The (101) surface plane of defect chalcopyrite ZnGa2S4 in I-4 was studied in r2SCAN meta-GGA (remark: may be polar), where its specific surface energy equals 0.59 J m⁻².
Within r2SCAN+U, the (201) surface of Nd8AlCr7O24 in P-1 is found to have a specific surface energy of 1.58 J m⁻².